DFT results

At the r2SCAN meta-GGA level, Y₁₂Co₅Te [Immm, No. 71] shows a magnetisation μ_0M of 0.050 T and a spin polarization ratio at the Fermi level of 24 %.